| Formula | Space group | Case | Functional | Remark | Result |
|---|---|---|---|---|---|
| chromous iodide (CrI2) | No. 4 | -3% uniaxial strain along [100] | PBE+D3(BJ) | doubtful: the gap is so narrow that the bands may be inverted | hole mass (harmonic mean over directions) 2.003 m_e |
| TlReS4 | I41/amd | - | PBEsol | - | hole mass (harmonic mean over directions) 0.769 m_e |
| LaLuAl2O6 | No. 164 | at 12 GPa | mBJ | - | hole mass (harmonic mean over directions) 4.164 m_e |
| InGaSe2 | No. 187 | - | GLLB-SC | - | hole mass (harmonic mean over directions) 0.312 m_e |
| NaAgCl2 | No. 164 | -2.25% biaxial strain in the (0001) plane, other dimensions held | PBE | doubtful | hole mass (harmonic mean over directions) 1.323 m_e |
| calcium zirconium trioxide (CaZrO3) | No. 99 | - | PBEsol | doubtful | hole mass (harmonic mean over directions) 1.596 m_e |
| cubic boron monophosphide | - | - | LDA | - | hole mass (harmonic mean over directions) 0.282 m_e |
| Ba3SnTi2O9 | P4/mmm | - | mBJ | - | hole mass (harmonic mean over directions) 1.520 m_e |
| Zr7As4O8 | P-1 | - | r2SCAN | - | hole mass (harmonic mean over directions) 0.755 m_e |
| Ge2SiN4 | R3m | - | PBEsol | - | hole mass (harmonic mean over directions) 0.683 m_e |
| rosiaite-type nickel(II) antimonate | - | - | PBEsol | doubtful | hole mass (harmonic mean over directions) 3.602 m_e |
| Li2TiWO6 | P4/m | on the lattice of Li2SnWO6 | r2SCAN | doubtful | hole mass (harmonic mean over directions) 1.790 m_e |
| TaVNb2O10 | No. 8 | at 2.5 GPa | r2SCAN | doubtful: the cells may differ in a second way, such as a distortion that only some of them made, so their differences needn't come from the stated change | hole mass (harmonic mean over directions) 2.176 m_e |
| CdSnO2 | Cmc21 | - | LDA | doubtful: the gap is so narrow that the bands may be inverted | hole mass (harmonic mean over directions) 0.630 m_e |
| W2Mo2SSe7 | No. 6 | +3% biaxial strain in the (001) plane | r²SCAN+rVV10 | - | hole mass (harmonic mean over directions) 0.723 m_e |
| Sc2InGaO6 | No. 146 | +4.5% shear strain between [0001] and [11-20] | LDA | doubtful | hole mass (harmonic mean over directions) 1.814 m_e |
| Ba2YNbO6 | Fm-3m | +2% biaxial strain in the (111) plane | rev-vdW-DF2 | doubtful: the result may have an error that comes from the set-up or the analysis | hole mass (harmonic mean over directions) 1.411 m_e |
| CdZnTe2 | No. 156 | +0.8% biaxial strain in the (0001) plane | PBEsol | - | hole mass (harmonic mean over directions) 0.196 m_e; energy relative to the unstrained cell 0.841 meV/atom; mean in-plane stress, positive in tension 0.636 GPa |
| PbZnSSe | No. 160 | - | PBE | doubtful | hole mass (harmonic mean over directions) 0.683 m_e |
| CaBaTi2O6 | No. 123 | on the lattice of CaPbTi2O6 | PBE | doubtful | hole mass (harmonic mean over directions) 1.157 m_e |
| In2Ga3N5 | No. 160 | - | PBE | doubtful: the gap is so narrow that the bands may be inverted | hole mass (harmonic mean over directions) 0.117 m_e |
| Ba2TiPbO6 | No. 38 | +1.5% biaxial strain in the (001) plane | PBE | - | hole mass (harmonic mean over directions) 1.330 m_e; energy relative to the unstrained cell 4.255 meV/atom; mean in-plane stress, positive in tension 3.163 GPa |
| molybdenum sulfoselenide (MoSeS) | No. 12 | -2% biaxial strain in the (100) plane | LDA | - | hole mass (harmonic mean over directions) 0.945 m_e; energy relative to the unstrained cell 12.63 meV/atom; mean in-plane stress, positive in tension -5.670 GPa |
| HgMg4S3Se2 | R3m | - | PBEsol | - | hole mass (harmonic mean over directions) 0.316 m_e |